SiO2: α-quartz with 1 N, 2 Na and 2 H added, and 1 O removed, in charge state +1, structure e2c9d9 was studied in DFT-r2SCAN, where its energy change from the start equals -2.84 eV. Within DFT-r2SCAN, Si: the Si(001) surface with 2 Cl and 2 H added, structure 08d47f is found to have an energy change from the start of 0.07 eV. Within PBEsol, HfO2: monoclinic HfO2 with 1 Ag, 1 F and 1 H added, in charge state +2, structure a313de is found to have an energy change from the start of 0.24 eV. MoS2: monolayer MoS2 with 1 Cl and 1 H added, and 1 S removed, structure fb4b77 was studied in PBEsol, where its energy change from the start equals -0.42 eV. Within PBEsol, GaN: GaN with 3 F added and 1 Ga removed, in charge state +1, structure 3cb52f is found to have an energy change from the start of 0.37 eV. Within PBEsol, Cu: the Cu(100) surface with 2 Cu and 1 Si added, structure b10859 is found to have an energy change from the start of -0.73 eV. Within PBEsol, Al2O3: the α-Al2O3(0001) surface with 1 C, 1 F, 1 O and 1 H added, structure 9876bd is found to have an energy change from the start of 0.58 eV. MoSe2: monolayer MoSe2 with 3 H added and 2 Se removed, structure 81dd48 was studied in PBEsol, where its energy change from the start equals -0.18 eV. CdTe: CdTe with 2 Cl added and 3 Te removed, in charge state +2, structure fac72c was studied in PBEsol, where its energy change from the start equals -0.46 eV. Within PBEsol, TiN: the TiN(001) surface with 1 Cl, 1 O and 1 Ti added, structure 498209 is found to have an energy change from the start of 1.03 eV. MgO: MgO with 3 N added, in charge state +1, structure f7b728 was studied in PBEsol, where its energy change from the start equals 3.20 eV. BN: monolayer hexagonal BN with 2 N removed, structure d1e3d1 was studied in PBEsol, where its energy change from the start equals 1.19 eV. InAs: InAs with 4 As added, in charge state +1, structure 6228ed was studied in PBEsol, where its energy change from the start equals 0.91 eV. WSe2: monolayer WSe2 with 2 O and 1 H added, and 1 Se removed, structure a7a6bf was studied in PBEsol, where its energy change from the start equals 1.61 eV. WS2: monolayer WS2 with 4 O added and 1 S removed, structure 475eff was studied in PBEsol, where its energy change from the start equals -4.06 eV. ZrO2: monoclinic ZrO2 with 1 Nb added, and 2 O and 1 Zr removed, in charge state +2, structure 09d497 was studied in PBEsol, where its energy change from the start equals -0.56 eV. SiC: 4H-SiC with 2 C and 1 O added, and 1 Si removed, structure 9005e8 was studied in PBEsol, where its energy change from the start equals -5.09 eV.